First-principles data

Calculations on a nitrogen-on-oxygen substitution (N(O)) in monoclinic hafnium oxide (O site surrounded by 3 Hf atoms averaging 2.08 Å away, m_tot(q = +3) = 0 μB, m_tot(q = +2) = 1 μB, q = +2 not in its ground-state configuration) with DD-r2SCAN + one-dimensional multiphonon theory with HSE06 coupling (remark: one charge is never the lowest (negative U); a lower electronic state was found; the carrier changes its orbital on the way; one vibration describes it poorly; from an extrapolated curve; near or past the s-wave limit, so it only shows fast capture; such values missed their lab check badly, and real capture can be far faster) yield a direct multiphonon capture cross-section at 300 K (electron capture at charge +3) of 5.1e-13 cm².

Calculations on Si at a (11-21)[1-100] STGB in hcp Ru (on Ru sites, solute coverage 2.39 atoms/nm²) with LAK + Landauer transport (remark: the same calculation in r2SCAN missed its lab check on pure metals' clean boundaries; the solute changed the boundary's structure; may not be converged) yield a specific resistance added to the clean boundary's of 0.149 fΩ m², a specific resistance of 0.546 fΩ m², a mean electron reflection probability of 46.2 % and a Landauer conductance per area of 0.8451 ×10¹⁵ S/m².

With RPBE on rescaled r2SCAN geometries, we obtain for a freestanding 0.61-nm-thick (110)-oriented thin film of cubic nickel monoaluminide (NiAl) (space group Pm-3m) (slab of 3 atomic layers, ordered Cl adlayer (8.6 atoms/nm²) on the top surface) a density of states at the Fermi level (per atom of the conductor) of 0.453 states/(eV atom).

With rev-vdW-DF2, we obtain for cyclo[CH2CH2CH2CH2CH2CH2] adsorbed on Al-terminated γ-TiAl(110) a zero-point energy change on adsorption of 0 eV, a net Bader charge on the adsorbate of -0.09 e, a work function change on adsorption (one adsorbate per 1.37 nm²) of -0.10 eV and a highest harmonic wavenumber of the adsorbate of 2955 cm-1.

With HSE06 hybrid DFT, we obtain for a phosphorus–phosphorus defect pair (P(Si)–P(Si)) in low quartz (silica) (charge +1, spin 1/2, about C1 symmetry, nucleus: O with 1 P at 1.60 Å and 1 Si at 1.64 Å, 1.6 Å from the atom with the most spin) (remark: this charge is never the stable one) a net p spin on the atom (in its PAW sphere) of 0.116 electrons.

With scalar-relativistic Hartree-Fock, we obtain for a neutral Sb atom interacting with a neutral Hg atom in vacuum (b = 0 trajectory on the lowest electronic state found, as a function of relative translational energy) (remark: not checked against measurements) a distance of closest approach (at 1 eV) of 2.538 Å, a distance of closest approach (at 3 eV) of 2.213 Å, a distance of closest approach (at 10 eV) of 1.877 Å, a distance of closest approach (at 30 eV) of 1.588 Å, a distance of closest approach (at 100 eV) of 1.294 Å and a distance of closest approach (at 300 eV) of 1.038 Å.

Calculations on B in place of one Si atom 0.6 Å below the Si-terminated hexagonal MoSi2(10-11) surface with rev-vdW-DF2 yield a height of B above the clean surface's top atoms of -1.19 Å, a displacement of B from the lattice site of 0.65 Å, a distance from B to the nearest Si of 2.11 Å, a distance from B to the nearest Mo of 2.27 Å, a Bader charge of B of -0.79 e and a largest displacement of a host atom of 0.14 Å.

Calculations on an ordered monolayer of the amine C10H6F17N (R-NH2 → RNH2*, R = 1H,1H,2H,2H-perfluorodecyl) on clean W(110) single-crystal surface (molecules packed at 2.36 per nm², 1 to a cell) with rev-vdW-DF2 (remark: not checked against measurements) yield a reaction energy per molecule (from the uncoated surface and the gas, negative if favourable) of -1.92 eV, a reaction energy per area (from the uncoated surface and the gas, negative if favourable) of -4.5 eV/nm² and a work function of the uncoated surface of 5.07 eV.

Calculations on the Ti(NH2)(HI)I3* fragmentation step giving Ti(NH2)I3* + HI* on a TiN(100) slab with an N/Ti mixed termination with optB88-vdW//rev-vdW-DF2 (remark: this method puts whole depositions too far uphill; a pose with a barely broken bond is lower) yield a reaction energy (each species adsorbed separately) of -1.25 eV.

Calculations on an O atom (bonded to 2 In and 2 Ga at 1.87 to 2.26 Å) in InGaZnO4 (amorphous) (pristine structure from quench run 8) with HSE06 on r2SCAN geometries (remark: such values missed their lab check; a learned potential made the glass) yield a quadrupole coupling C_Q of ¹⁷O of 1.89 MHz.

Calculations on Sb (single atom) / free-standing pristine 1L 1H-NbS2 (at the transition state for crossing the sheet) with rev-vdW-DF2 yield a distance from the sheet's mid-plane of 0.00 Å, a Bader charge of Sb of 0.66 e, a Hirshfeld moment of Sb of 0.00 μB, a net spin moment of 0 μB, a shortest Sb-S distance of 2.41 Å and a shortest Sb-Nb distance of 2.54 Å.

With scalar-relativistic LDA, we obtain for an isolated pair of neutral Y and I atoms (lowest electronic state found, relative to the separate atoms) (remark: not checked against measurements) an interaction energy (0.35 Å apart) of 8134.4 eV, an interaction energy (0.4 Å apart) of 5575.8 eV, an interaction energy (0.45 Å apart) of 3980.7 eV, an interaction energy (0.5 Å apart) of 2953.3 eV, an interaction energy (0.6 Å apart) of 1713.5 eV and an interaction energy (0.7 Å apart) of 1012.6 eV.